First-principles data

According to PBEsol ΔSCF on HSE06 geometries, an In atom (bonded to 5 O at 2.06 to 2.20 Å; 2.6 Å from the defect's centre; 3.2 Å into the amorphous In3GaZn2O8 from the interface) at N on O's site with added H (charge +3; spin moment 1 μB; 1.8 Å into the amorphous In3GaZn2O8 from the interface) in a stack of a-HfO2-coated a-In3GaZn2O8 (remark: atoms' shifts narrowly missed their lab check; one small model of the interface; includes a wider rearrangement of the stack; atoms move off their sites; a lower structure may be missing) has an initial-state part of the In 3d shift (relative to the mean line inside the amorphous In3GaZn2O8 without the defect) of 0.47 eV and a final-state (screening) part of the In 3d shift (relative to the mean line inside the amorphous In3GaZn2O8 without the defect) of -0.01 eV. According to r2SCAN ΔSCF, a vacancy of As next to a vacancy of Ga in CuAu-I ordered InGaAs2 (P-4m2) (In and Ga in alternate (001) planes (the real alloy is mostly random), charge 0, atom: In with 3 As at 2.58 to 2.59 Å, 3.1 Å from the defect) (remark: such values missed their lab check, which had only other elements; one k-point can split like atoms by about 0.3 eV) has an initial-state part of the In 3d shift (relative to the perfect crystal) of 0.66 eV.